With r2SCAN+rVV10, we obtain for the (001) surface of KAu2Zn2 in I4/mmm a surface energy σ of 0.69 J/m2.
Calculations on rhombohedral Ru5TaSi4 in R-3m (slab: large) with DFT-r2SCAN yield an energy of adsorption of H2O (r²SCAN meta-GGA) of -1.14 eV, an energy of adsorption of NH3 (r²SCAN meta-GGA) of -1.55 eV and a r2SCAN adsorption energy difference (H2O minus NH3) of 0.413 eV.
Calculations on hexagonal AlCu2Ca in P6_3/mmc with DFT-r2SCAN yield a formation enthalpy of -0.28 eV/atom.
Calculations on a neutral S vacancy in monoclinic MgAg2SiS4 in Pc (S-rich) with DFT-r2SCAN yield a formation energy E_f of 2.75 eV.
Calculations on L11 CuNi in R-3m with r2SCAN+rVV10 (remark: the magnetic order is undecided) yield a net magnetization of 0.00 μ_B/atom.
With DFT-HSE06, we obtain for open-framework Si (Si24) in Cmcm a computed bandgap of 1.03 eV. Experiment gives Si (Cmcm) a band gap of 1.3 eV (orthorhombic o-Si24 (CAS zeolite type), quasidirect, approximate).
With r2SCAN+rVV10, we obtain for a (11-20) slab of rhombohedral GaS in R3m a surface energy σ of 0.97 J/m2.
Calculations on orthorhombic La2BaO4 in Pnma (start: r²SCAN) with G0W0@r2SCAN yield a minimum direct band gap Eg (G0W0 on r2SCAN) of 5.07 eV and a r2SCAN-based G0W0 direct–fundamental gap difference of 0.05 eV.